DFT results

- w-boron nitride (space group P63mc, no. 186), neutral missing boron atom, under +1.5% of biaxial strain in the (0001) plane, 36-atom cell: hybrid DFT (HSE06) (remark: doubtful: the moment doesn't fit the electron count, so bands are partly filled on this k-mesh) calculated max. energy gap near E_F 4.836 eV, calculated HOMO-LUMO energy gap ΔE_HL 0.000 eV, M_tot per cell 1.5 Bohr magnetons, max. atomic spin moment m_s 0.518 Bohr magnetons [experiment: undoped BN (hexagonal, P63/mmc): band gap 5.9 eV (direct)]